DFT results

hybrid DFT (HSE06) run on ordered FrNa₀.₅Li₁.₅P [Pm] finished: excess enthalpy over a mechanical mixture of Pmmn FrNa₂P and Pmmn FrLi₂P = 30.09 meV atom⁻¹
DFT (PBEsol) run on Zr5Ru [P4/mmm], Ti substituting for Zr (site 3 of 3), 1 in 20 finished: average DOS within approximately ±0.4 eV of the Fermi level = 1.131 states/eV per atom